First-principles data

FePtCuNi2 (No. 8), ordered, space group R3m, 40% unlike pairs by r2SCAN meta-GGA -> net magnetization 0.89 μB/atom